1. α-BaSnP$_{2}$O$_{8}$, uniaxial strain ∥ [010]: -1.5%: vdW-DF-C09 energy relative to the unstrained structure 1.601 meV atom⁻¹, uniaxial stress (+ tensile, − compressive) -2.472 GPa
2. TaNb2CO2 (Cm), +1.5% uniaxial strain along [010], other dimensions held: PET-OMat-S (machine-learned potential) energy relative to the unstrained structure 3.177 meV atom⁻¹, uniaxial stress (+ tensile, − compressive) 5.795 GPa
3. Sn4Ge4Te9S3 (P1), -1.5% uniaxial strain along [100]: LDA (remark: doubtful: it includes the strain energy of another functional's geometry) energy relative to the unstrained structure -2.284 meV atom⁻¹
4. ilmenite-type ZnGeO3 (R-3), +1% uniaxial strain along [1-100]: rigid-ion Morse (force field) energy relative to the unstrained structure 0.891 meV atom⁻¹, uniaxial stress (+ tensile, − compressive) 2.927 GPa
5. Sc4InN5 (C2/m), -1.6% uniaxial strain along [001]: PBEsol energy relative to the unstrained structure 3.491 meV atom⁻¹, uniaxial stress (+ tensile, − compressive) -5.850 GPa
6. Fe2Co3Ag3 (P4mm), +2.4% uniaxial strain along [100], other dimensions held: EAM (force field) energy relative to the unstrained structure 4.681 meV atom⁻¹, uniaxial stress (+ tensile, − compressive) 4.475 GPa
7. FeSbO$_{4}$ (F222), +2.4% biaxial (100) strain at constant perpendicular cell length: CHGNet 0.3.0 (machine-learned potential) energy relative to the unstrained structure 11.17 meV atom⁻¹, average in-plane stress (tensile positive) 5.889 GPa
8. Zr4Ti3N7 (C2/m), +2% biaxial strain in the (001) plane, other dimensions held: MACE-MPA-0 (machine-learned potential) energy relative to the unstrained structure 15.22 meV atom⁻¹, average in-plane stress (tensile positive) 10.52 GPa
9. Sc3In3GaN7 (R3m), +0.75% biaxial strain in the (0001) plane: PET-OMAD-S (machine-learned potential) energy relative to the unstrained structure 1.732 meV atom⁻¹, average in-plane stress (tensile positive) 3.175 GPa
10. In$_{3}$GaAl$_{2}$Sb$_{6}$ (Cm), uniaxial strain ∥ [100]: +1.2%: PBEsol energy relative to the unstrained structure 1.045 meV atom⁻¹, uniaxial stress (+ tensile, − compressive) 0.862 GPa
11. GeSe, sheet, isotropic in-plane strain of -1%: PBE energy relative to the unstrained structure 1.663 meV atom⁻¹, average in-plane stress σ$_{2D}$ (+ tensile, − compressive) -0.578 N/m
12. TiMo$_{4}$Cr$_{3}$N$_{8}$ (P3m1), -4.5% biaxial (0001) strain at constant perpendicular cell length: MACE-MPA-0 (machine-learned potential) energy relative to the unstrained structure 111.8 meV atom⁻¹, average in-plane stress (tensile positive) -47.07 GPa